{"compound": "Al3InP2As2", "space_group": "Pm", "method": "GGA-PBE", "formation energy [eV/atom]": -0.44}
{"compound": "Rb2AgInBr3Cl3", "space_group": "Fmm2", "method": "revPBE+D3(BJ)", "formation energy [eV/atom]": -1.45}
{"compound": "MgSn2GeO4", "space_group": "Pm", "method": "r2SCAN+rVV10", "formation energy [eV/atom]": -1.62}
{"compound": "ordered In0.5Ga0.5P", "space_group": "P3m1", "method": "PET-MAD-S 1.6+D3(BJ) (machine-learned potential)", "formation energy [eV/atom]": -0.39}